Simulation summary

Within r²SCAN, Ru on one Al site paired with F displaced from the center of a second, vacant Al site in Al (No. 225) (supercell of 108 sites, pair distance 4.35 Å, ideal sites 2.82 Å apart, no shared host neighbours, F with 3 neighbouring Al) (remark: this method missed its lab check on indium's pairs in Cu and Ag; may include binding to the vacancy beside F; may not be converged with the k-mesh) is found to have an E_b (positive if bound) of -0.030 eV.
Within r²SCAN, a pair of H atoms occupying interstitial sites in Cu (No. 225) (supercell of 108 sites, d(H–H) = 4.38 Å, no host neighbors in common, CN(H–Cu) = 6 each) (remark: not checked against measurements) is found to have an E_b (positive if bound) of 0.007 eV.